Task: estimate the HSE06 on r²SCAN geometries result for an O atom (bonded to 2 Ga and 2 Zn; to 1 In, 2 Ga and 2 Zn without the defect; 3.87 Å from the defect) at an O vacancy (charge 0; the missing O was bonded to 3 In; nearest metals In at 1.8 Å, In at 2.3 Å, In at 2.3 Å, Ga at 3.6 Å and Zn at 3.6 Å) in low-density amorphous structure of InGaZnO4 at 5.53 grams per cubic centimetre (remark: such values missed their lab check; a learned potential made the glass).
Answer: quadrupole coupling C_Q of ¹⁷O 3.38 MHz

Task: estimate the LAK on r²SCAN geometries result for an O atom (of a hydroxyl; neighbours Zn at 2.01 Å (which has 6 O), In at 2.18 Å (5 O), In at 2.36 Å (6 O); H at 0.967 Å; 0.97 Å from the defect) at interstitial H (charge +1; as a hydroxyl; nearest metals Zn at 2.4 Å, In at 2.5 Å, Ga at 2.6 Å, Ga at 2.9 Å and In at 2.9 Å) in amorphous In-Ga-Zn-O (In:Ga:Zn = 3:1:2) (remark: such values missed their lab check; a learned potential made the glass; includes a lasting rearrangement of the glass).
Answer: quadrupole coupling C_Q of ¹⁷O -6.68 MHz and field-gradient asymmetry η 0.60

Task: estimate the r²SCAN with semicore states result for an O atom (bonded to 1 In, 1 Ga and 1 Zn at 1.82 to 2.13 Å) in amorphous In-Ga-Zn oxide (In:Ga:Zn = 2:2:1) (defect-free, quenched sample 2) (remark: such values missed their lab check; a learned potential made the glass).
Answer: quadrupole coupling C_Q of ¹⁷O 5.33 MHz

Q: What does r²SCAN with semicore states give for an O atom (bonded to 1 In, 2 Ga and 1 Zn at 1.89 to 2.24 Å) in amorphous In-Ga-Zn-O (In:Ga:Zn = 3:2:1) (defect-free quenched configuration #2) (remark: such values missed their lab check; a learned potential made the glass)?
A: The quadrupole coupling C_Q of ¹⁷O is -1.85 MHz.

Task: estimate the LAK on r²SCAN geometries result for an O atom (neighbours Zn at 2.05 Å (which has 4 O), Zn at 2.06 Å (4 O), In at 2.13 Å (5 O), In at 2.38 Å (5 O); 2.29 Å from the defect) at an O vacancy holding one H (charge +1; as H on metal; the missing O was bonded to 3 In and 1 Ga; nearest metals Ga at 1.8 Å, In at 2.4 Å, In at 2.5 Å, In at 2.5 Å and Ga at 3.6 Å) in amorphous In-Ga-Zn-O (In:Ga:Zn = 2:1:2) (remark: such values missed their lab check; a learned potential made the glass).
Answer: quadrupole coupling C_Q of ¹⁷O -2.80 MHz and field-gradient asymmetry η 0.58

Q: What does DFT-r2SCAN give for an O atom (bonded to 1 In and 2 Ga; to 1 In and 3 Ga without the defect; 2.02 Å from the defect) at an O vacancy (charge +2; the missing O was bonded to 1 In and 2 Ga; nearest metals Ga at 1.9 Å, In at 2.5 Å, Ga at 2.7 Å, In at 3.4 Å and Ga at 3.5 Å) in amorphous InGaO_x (In/Ga = 1/1) (remark: such values missed their lab check; a learned potential made the glass; includes a lasting rearrangement of the glass)?
A: The quadrupole coupling C_Q of ¹⁷O is 4.09 MHz and the field-gradient asymmetry η is 0.56.

Q: What does LAK on r²SCAN geometries give for an O atom (bonded to 1 In, 1 Ga and 1 Zn; 3.15 Å from the defect) at an O vacancy holding two H (charge +2; as one H on metal and a hydroxyl; the missing O was bonded to 2 In and 2 Zn; nearest metals In at 2.0 Å, Zn at 2.2 Å, In at 2.4 Å, Zn at 2.7 Å and Zn at 3.1 Å) in amorphous In-Ga-Zn-O (In:Ga:Zn = 3:1:1) (remark: such values missed their lab check; a learned potential made the glass)?
A: The quadrupole coupling C_Q of ¹⁷O is 3.81 MHz.

Task: estimate the LAK on r²SCAN geometries result for an O atom (bonded to 3 Ga and 1 Zn; to 2 Ga and 1 Zn without the defect; 2.32 Å from the defect) at interstitial H (charge +1; as a hydroxyl; nearest metals Ga at 2.3 Å, Ga at 2.4 Å, Ga at 2.5 Å, Ga at 2.5 Å and Ga at 3.1 Å) in amorphous GaZnO_x (Ga/Zn = 5/1) (remark: such values missed their lab check; a learned potential made the glass; the sign means little, as η is near 1).
Answer: quadrupole coupling C_Q of ¹⁷O 2.26 MHz

Task: estimate the LAK on r²SCAN geometries result for an O atom (bonded to 1 In and 2 Zn; 2.71 Å from the defect) at an O vacancy holding two H (charge +2; as one H on metal and a hydroxyl; the missing O was bonded to 2 In and 2 Zn; nearest metals Zn at 1.8 Å, In at 2.1 Å, In at 2.4 Å, Zn at 3.0 Å and Ga at 3.4 Å) in amorphous In-Ga-Zn-O (In:Ga:Zn = 1:1:2) (remark: such values missed their lab check; a learned potential made the glass).
Answer: quadrupole coupling C_Q of ¹⁷O 4.24 MHz

Task: estimate the HSE06 on r²SCAN geometries result for an O atom (bonded to 2 In and 1 Ga; 3.33 Å from the defect) at interstitial H (charge -1; as a hydroxyl; nearest metals Zn at 2.3 Å, In at 2.6 Å, Ga at 2.7 Å, In at 2.8 Å and Ga at 2.8 Å) in amorphous In-Ga-Zn-O (In:Ga:Zn = 1:1:4) (remark: such values missed their lab check; a learned potential made the glass; it may ionize in a larger cell; metals trap two of the electrons, and in HSE06 such forms are almost never as stable as charge +1).
Answer: quadrupole coupling C_Q of ¹⁷O 3.34 MHz

Task: estimate the r²SCAN with semicore states result for an O atom (bonded to 2 In and 2 Zn at 2.09 to 2.28 Å) in amorphous In-Ga-Zn-O (In:Ga:Zn = 2:1:1) (defect-free quenched configuration #5) (remark: such values missed their lab check; a learned potential made the glass).
Answer: quadrupole coupling C_Q of ¹⁷O -4.33 MHz

Q: What does HSE06 on r²SCAN geometries give for an O atom (bonded to 1 In and 2 Ga; 3.81 Å from the defect) at interstitial H (charge +1; as a hydroxyl; nearest metals Zn at 2.4 Å, Ga at 2.4 Å, In at 2.4 Å, Ga at 2.8 Å and In at 2.8 Å) in amorphous In-Ga-Zn-O (In:Ga:Zn = 1:2:1) (remark: such values missed their lab check; a learned potential made the glass)?
A: The quadrupole coupling C_Q of ¹⁷O is 5.60 MHz.

Q: What does DFT-r2SCAN give for an O atom (bonded to 1 In and 3 Zn at 1.94 to 2.14 Å) in amorphous In-Ga-Zn-O (In:Ga:Zn = 1:3:2) (defect-free quenched configuration #2) (remark: such values missed their lab check; a learned potential made the glass)?
A: The quadrupole coupling C_Q of ¹⁷O is -2.63 MHz and the field-gradient asymmetry η is 0.58.

Q: What does LAK on r²SCAN geometries give for an O atom (bonded to 1 Ga and 3 Zn; 3.05 Å from the defect) at interstitial H (charge -1; as H on metal; nearest metals Ga at 1.6 Å, In at 2.4 Å, Zn at 2.9 Å, Ga at 2.9 Å and Ga at 3.0 Å) in amorphous In-Ga-Zn-O (In:Ga:Zn = 1:3:6) (remark: such values missed their lab check; a learned potential made the glass; usually not the lowest form at this charge)?
A: The quadrupole coupling C_Q of ¹⁷O is -2.32 MHz.

Q: What does HSE06 on r²SCAN geometries give for an O atom (bonded to 3 In; 3.36 Å from the defect) at an O vacancy (charge 0; the missing O was bonded to 3 In; nearest metals In at 1.8 Å, In at 1.8 Å, In at 2.5 Å, In at 3.4 Å and In at 3.7 Å) in amorphous In2O3 (a-In2O3) (remark: such values missed their lab check; a learned potential made the glass)?
A: The quadrupole coupling C_Q of ¹⁷O is 4.88 MHz.

Task: estimate the DFT-r2SCAN result for an O atom (bonded to 1 In, 1 Ga and 1 Zn; to 1 In, 2 Ga and 1 Zn without the defect; 2.93 Å from the defect) at an O vacancy (charge +2; the missing O was bonded to 3 In and 1 Ga; nearest metals In at 2.0 Å, In at 2.4 Å, In at 2.7 Å, Ga at 2.9 Å and In at 3.2 Å) in amorphous In-Ga-Zn-O (In:Ga:Zn = 4:2:3) (remark: such values missed their lab check; a learned potential made the glass).
Answer: quadrupole coupling C_Q of ¹⁷O 6.70 MHz and field-gradient asymmetry η 0.30